Compound & Space group & Theory & Remark & Calculated band gap E$_{g}$ [eV] & observed \\
\hline
Ba$_{2}$Ge$_{2}$H & Pmmn & r2SCAN+rVV10 & - & 0.00 & - \\
lithium hexafluorostannate & P$\bar{3}$1m & DFT-HSE06 & - & 7.85 & - \\
SnCaBa & Pnma & DFT-HSE06 & - & 0.63 & - \\
CuBa$_{2}$O$_{2}$At & Pmmn & DFT-HSE06 & - & 3.39 & - \\
PbOF & P$\bar{4}$m2 & DFT-HSE06 & - & 0.79 & - \\
SnPd$_{5}$S & P4/mmm & DFT-PBEsol & - & 0.00 & - \\
praseodymium gallate & Imma & DFT-r2SCAN & 4f levels left out & 4.15 & - \\
Sn$_{3}$Cu$_{3}$Hf$_{3}$Sb & R3c & DFT-HSE06 & - & 0.00 & - \\
Zn$_{4}$B$_{6}$O$_{13}$ & I$\bar{4}$3m & DFT-HSE06 & - & 5.48 & band gap = 5.8 eV \\
Na4Li2SnO5 & I4mm & DFT-HSE06 & - & 4.08 & - \\
CdGa2Se2S2 & C2 & DD-r2SCANH with spin-orbit coupling & - & 3.25 & CdGa2Se2S2 (phase not stated): band gap = 2.67 eV (300 K, direct, absorption) \\
ReOs3B4 & P-6m2 & DFT-PBEsol & - & 0.00 & - \\
hexagonal GaYO$_{3}$ & P6$_{3}$cm & DFT-HSE06 & - & 4.74 & - \\
UK$_{4}$O$_{5}$ & P$\bar{1}$ & DFT-HSE06 & - & 4.05 & - \\
GaPtLiNa & F$\bar{4}$3m & r2SCAN+rVV10 & - & 0.00 & - \\
Pb$_{6}$O$_{10}$B$_{3}$Br & Pbcm & DFT-r2SCAN & - & 3.36 & - \\
NdPO4 & I41/amd & DFT-r2SCAN & 4f levels left out & 6.16 & - \\
PdK$_{2}$H$_{4}$ & I4/mmm & DFT-HSE06 & - & 3.93 & - \\
Ni$_{2}$Zr$_{3}$ & Cmmm & DFT-r2SCAN & - & 0.00 & - \\
BiRhZr & F$\bar{4}$3m & r2SCAN+rVV10 & - & 1.15 & - \\
LaBaI$_{5}$ & P2$_{1}$/m & DFT-HSE06 & - & 3.15 & - \\
Si$_{51}$Se & R3 & DFT-r2SCAN & - & 0.00 & - \\
LuNa$_{3}$Cl$_{6}$ & P2$_{1}$/c & r2SCAN+rVV10 & - & 6.08 & - \\
tetragonal bismuth oxybromide & P4/nmm & HSE06+D3 & - & 3.01 & band gap = 2.75 eV (indirect) \\